Calculated properties

Crystal & Case & Method & Remark & Result \\
\hline
gaseous InF3 & name: indium trifluoride & binary-encounter-Bethe (BEB) theory on Hartree-Fock orbitals with an ωB97M-V threshold & this method missed its lab check & σ_max (total electron-impact ionization) 6.44 Å² \\
gaseous AsH2Et & name: ethylarsine & binary-encounter-Bethe (BEB) theory on Hartree-Fock orbitals with an ωB97M-V threshold & this method missed its lab check & σ_max (total electron-impact ionization) 10.3 Å² \\
gaseous GaMe2(NC4H8) & name: dimethyl(pyrrolidino)gallium & binary-encounter-Bethe (BEB) theory on Hartree-Fock orbitals with an ωB97M-V threshold & this method missed its lab check & σ_max (total electron-impact ionization) 21.2 Å² \\
gaseous HfCp(NMe2) & name: (cyclopentadienyl)(dimethylamido)hafnium & binary-encounter-Bethe (BEB) theory on G0W0 levels//ωB97X-D3(BJ) & not checked against measurements; spin-contaminated & σ_max (total electron-impact ionization) 27.6 Å²; incident electron energy at maximum ionization cross section 66 eV \\
gaseous TiCp2Me & name: bis(cyclopentadienyl)(methyl)titanium & binary-encounter-Bethe (BEB) theory on G0W0 levels//ωB97X-D3(BJ) & not checked against measurements & σ_max (total electron-impact ionization) 32.3 Å²; incident electron energy at maximum ionization cross section 71 eV \\
gaseous Ga(O2CH) & name: (formato)gallium & binary-encounter-Bethe (BEB) theory on G0W0 levels//ωB97X-D3(BJ) & this method missed its lab check & σ_max (total electron-impact ionization) 8.44 Å² \\
gaseous AsMe3 & name: trimethylarsine & binary-encounter-Bethe (BEB) theory on G0W0 levels//ωB97X-D3(BJ) & this method missed its lab check & σ_max (total electron-impact ionization) 14.2 Å² \\
gaseous BH(OMe) & name: hydrido(methoxo)boron & binary-encounter-Bethe (BEB) theory on G0W0 levels//ωB97X-D3(BJ) & this method missed its lab check & σ_max (total electron-impact ionization) 6.98 Å² \\